DFT results

| Crystal | Symmetry | Case | Method | Remark | Surface energy [J/m^2] |
|---|---|---|---|---|---|
| MgHgTe2 | R-3m | (01-12) surface | r2SCAN+rVV10 | - | 0.3 |
| monoclinic Lu2Sc3O7 (20-3) | Cm | - | DFT (r2SCAN) | - | 1.3 |
| CdZn3O4 | P21 | (10-2) surface | DFT (r2SCAN) | - | 1.0 |
| monoclinic TlAg47S24 (001) | P2/m | - | DFT (r2SCAN) | - | 0.3 |
| hexagonal BN (0001) | P6_3/mmc | - | r2SCAN+rVV10 | - | 0.2 |
| hexagonal NbNi6Al (0001) | P6_3/mmc | NM calculation | DFT (r2SCAN) | - | 2.4 |
| orthorhombic Ta3MoNi2 (110) | Fmm2 | NM calculation | DFT (r2SCAN) | - | 2.9 |
| Zr2GaC MAX phase (10-11) | - | - | DFT (r2SCAN) | - | 1.9 |
| orthorhombic Rb6Cu3MnTa2Se4S8 (010) | Fddd | - | DFT (r2SCAN) | - | 0.2 |
| cubic BaSrMgWO6 (110) | F-43m | - | DFT (r2SCAN) | - | 1.2 |
| cubic RaLaTi2O6 (211) | Pm-3m | - | r2SCAN+rVV10 | - | 1.5 |
| uzonite (As4S5) | - | (012)-oriented surface | r2SCAN+rVV10 | - | 0.2 |
| orthorhombic Sr2MnCu2N (130) | Cmmm | - | DFT (r2SCAN) | - | 0.8 |
| Sc2HfGe4Se9 | P-1 | (011) surface | r2SCAN+rVV10 | - | 0.3 |
| tetragonal Ta2Ir2AlSb (103) | I-42d | - | DFT-PBEsol | - | 2.4 |
| triclinic CaMo3Se4 (100) | P-1 | - | DFT (r2SCAN) | - | 0.5 |
| triclinic CdAl12Sn5O24 (100) | P1 | - | DFT (r2SCAN) | may be polar | 1.0 |
| cubic K3Ge13Si4 (110) | Fd-3m | - | DFT (r2SCAN) | - | 0.5 |
| hexagonal Ba3InRu2O9 (10-11) | P6_3/mmc | - | DFT (r2SCAN) | may be polar | 1.0 |
| orthorhombic Pt3Ga2Si4 (051) | Imm2 | - | DFT (r2SCAN) | - | 1.1 |
| orthorhombic YVO3 (100) | - | - | DFT (r2SCAN) | - | 1.6 |
| ZrVIr | Amm2 | (302) surface | DFT (r2SCAN) | - | 2.6 |
| Rb2Sc2Te3S | R3m | (11-20) surface | r2SCAN+rVV10 | - | 0.5 |
| tetragonal LiPa2TaO8 (212) | P-42m | - | DFT (r2SCAN) | - | 1.0 |
| monoclinic Zn3Ga10GeAs14 (10-1) | C2 | - | DFT (r2SCAN) | - | 0.7 |
| tetragonal ZrTiGe (112) | P4/nmm | - | DFT (r2SCAN) | - | 2.0 |
| orthorhombic Ba4GeO (310) | Cmcm | - | DFT (r2SCAN) | - | 0.3 |
| hexagonal MgPt2Si (20-21) | P6_3/mmc | - | DFT (r2SCAN) | - | 1.5 |
| tetragonal MgCd2BeS4 (102) | I-4 | - | DFT (r2SCAN) | - | 0.5 |
| rhombohedral Sr3MgZnAs2Se2 (0001) | R3m | - | r2SCAN+rVV10 | - | 0.8 |
| hexagonal MoBeB (10-13) | P6_3/mmc | - | DFT (LDA) | - | 3.2 |
| cubic Sc2RuGa (331) | Fm-3m | - | DFT (r2SCAN) | - | 1.6 |